First-principles data

Formula  Symmetry  Theory  Mean distance from the Lu site to its 8 nearest neighbours [Å]
LuBS3  C2/m  DFT-r2SCAN  2.825
LiLu2TaO6 (lithium lutetium tantalum oxide)  P21/c  DFT-r2SCAN  2.424